{"compound": "Bi₂O₅Ti", "space_group": "Cmc2₁, orthorhombic", "system": "hole-type charge carriers", "method": "r2SCAN + spin-orbit coupling", "S (900 K, doping 1e+18 cm⁻³) [μV K⁻¹]": 806, "S (900 K, doping 1e+19 cm⁻³) [μV K⁻¹]": 608, "S (900 K, doping 1e+20 cm⁻³) [μV K⁻¹]": 410, "S (900 K, doping 1e+21 cm⁻³) [μV K⁻¹]": 218}
{"compound": "Zn2Sn2As3P", "space_group": "C2", "system": "electrons", "method": "HSE06 + spin-orbit coupling", "S (900 K, doping 1e+18 cm⁻³) [μV K⁻¹]": -345, "S (900 K, doping 1e+19 cm⁻³) [μV K⁻¹]": -199, "S (900 K, doping 1e+20 cm⁻³) [μV K⁻¹]": -168}
{"compound": "Ba₂Cu₂HfSe₅", "space_group": "C2/m, monoclinic", "system": "conduction electrons", "method": "r2SCAN + spin-orbit coupling", "remark": "The undoped crystal's own electrons and holes change the coefficient by 10 μV/K or more up to 10¹⁸ per cm³ at 300 K, up to 10¹⁹ at 600 K and up to 10²⁰ at 900 K, and the second set's often at heavier doping and lower temperature too. Those values hang on the gap, and on giving electrons and holes the same relaxation time. r2SCAN usually makes a gap too narrow. HSE06 gives these bands a gap of 0.67 eV", "S (900 K, doping 1e+18 cm⁻³) [μV K⁻¹]": -74, "S (900 K, doping 1e+19 cm⁻³) [μV K⁻¹]": -107, "S (900 K, doping 1e+20 cm⁻³) [μV K⁻¹]": -194, "S (900 K, doping 1e+21 cm⁻³) [μV K⁻¹]": -59}
{"compound": "P₂S₆Zr", "space_group": "P4₂/m, tetragonal", "system": "conduction electrons", "method": "HSE06 + spin-orbit coupling", "S (900 K, doping 1e+18 cm⁻³) [μV K⁻¹]": -638, "S (900 K, doping 1e+19 cm⁻³) [μV K⁻¹]": -441, "S (900 K, doping 1e+20 cm⁻³) [μV K⁻¹]": -252, "S (900 K, doping 1e+21 cm⁻³) [μV K⁻¹]": -106}
{"compound": "TiP2O6F2", "space_group": "P-3m1", "system": "holes", "method": "HSE06 + spin-orbit coupling", "S (900 K, doping 1e+18 cm⁻³) [μV K⁻¹]": 736, "S (900 K, doping 1e+19 cm⁻³) [μV K⁻¹]": 537, "S (900 K, doping 1e+20 cm⁻³) [μV K⁻¹]": 339, "S (900 K, doping 1e+21 cm⁻³) [μV K⁻¹]": 145}
{"compound": "Ge4Se3S", "space_group": "P-1", "system": "electrons", "method": "r2SCAN + spin-orbit coupling", "remark": "The undoped crystal's own electrons and holes change the coefficient by 10 μV/K or more up to 10¹⁸ per cm³ at 900 K, and the second set's often at heavier doping and lower temperature too. Those values hang on the gap, and on giving electrons and holes the same relaxation time. r2SCAN usually makes a gap too narrow. HSE06 gives these bands a gap of 1.43 eV", "S (900 K, doping 1e+18 cm⁻³) [μV K⁻¹]": -665, "S (900 K, doping 1e+19 cm⁻³) [μV K⁻¹]": -483, "S (900 K, doping 1e+20 cm⁻³) [μV K⁻¹]": -290, "S (900 K, doping 1e+21 cm⁻³) [μV K⁻¹]": -114}
{"compound": "CaCuS₂ScSe", "space_group": "Cmcm, orthorhombic", "system": "hole-type charge carriers", "method": "r2SCAN + spin-orbit coupling", "remark": "The undoped crystal's own electrons and holes change the coefficient by 10 μV/K or more up to 10¹⁸ per cm³ at 900 K, and the second set's often at heavier doping and lower temperature too. Those values hang on the gap, and on giving electrons and holes the same relaxation time. r2SCAN usually makes a gap too narrow. HSE06 gives these bands a gap of 1.64 eV", "S (900 K, doping 1e+18 cm⁻³) [μV K⁻¹]": 534, "S (900 K, doping 1e+19 cm⁻³) [μV K⁻¹]": 508, "S (900 K, doping 1e+20 cm⁻³) [μV K⁻¹]": 315, "S (900 K, doping 1e+21 cm⁻³) [μV K⁻¹]": 130}
{"compound": "CdHg₂Te₃", "space_group": "Cc, monoclinic", "system": "hole-type charge carriers", "method": "HSE06 + spin-orbit coupling", "S (900 K, doping 1e+18 cm⁻³) [μV K⁻¹]": -80, "S (900 K, doping 1e+19 cm⁻³) [μV K⁻¹]": 185, "S (900 K, doping 1e+20 cm⁻³) [μV K⁻¹]": 200, "S (900 K, doping 1e+21 cm⁻³) [μV K⁻¹]": 73}
{"compound": "ordered In₂.₅Ga₀.₅F₄", "space_group": "I4̄, tetragonal", "system": "conduction electrons", "method": "r2SCAN + spin-orbit coupling", "S (900 K, doping 1e+18 cm⁻³) [μV K⁻¹]": -688, "S (900 K, doping 1e+19 cm⁻³) [μV K⁻¹]": -490, "S (900 K, doping 1e+20 cm⁻³) [μV K⁻¹]": -293, "S (900 K, doping 1e+21 cm⁻³) [μV K⁻¹]": -108}
{"compound": "AlInSe₄Zn", "space_group": "I4̄, tetragonal", "system": "hole-type charge carriers", "method": "HSE06 + spin-orbit coupling", "S (900 K, doping 1e+18 cm⁻³) [μV K⁻¹]": 734, "S (900 K, doping 1e+19 cm⁻³) [μV K⁻¹]": 536, "S (900 K, doping 1e+20 cm⁻³) [μV K⁻¹]": 343, "S (900 K, doping 1e+21 cm⁻³) [μV K⁻¹]": 171}
{"compound": "BiO₆RhTe", "space_group": "P3̄1c, trigonal", "system": "hole-type charge carriers", "method": "r2SCAN + spin-orbit coupling", "remark": "The undoped crystal's own electrons and holes change the coefficient by 10 μV/K or more up to 10¹⁸ per cm³ at 900 K, and the second set's often at heavier doping and lower temperature too. Those values hang on the gap, and on giving electrons and holes the same relaxation time. r2SCAN usually makes a gap too narrow. HSE06 gives these bands a gap of 2.36 eV", "S (900 K, doping 1e+18 cm⁻³) [μV K⁻¹]": 440, "S (900 K, doping 1e+19 cm⁻³) [μV K⁻¹]": 573, "S (900 K, doping 1e+20 cm⁻³) [μV K⁻¹]": 380, "S (900 K, doping 1e+21 cm⁻³) [μV K⁻¹]": 188}
{"compound": "AgHoPb", "space_group": "P6₃mc, hexagonal", "system": "conduction electrons", "method": "r2SCAN + spin-orbit coupling", "remark": "The undoped crystal's own electrons and holes change the coefficient by 10 μV/K or more up to 10²¹ per cm³ at 300 K, up to 10²¹ at 600 K and up to 10²¹ at 900 K, and the second set's often at heavier doping and lower temperature too. Those values hang on the overlap, and on giving electrons and holes the same relaxation time. r2SCAN can close a real gap", "S (900 K, doping 1e+18 cm⁻³) [μV K⁻¹]": -34, "S (900 K, doping 1e+19 cm⁻³) [μV K⁻¹]": -34, "S (900 K, doping 1e+20 cm⁻³) [μV K⁻¹]": -36, "S (900 K, doping 1e+21 cm⁻³) [μV K⁻¹]": -42}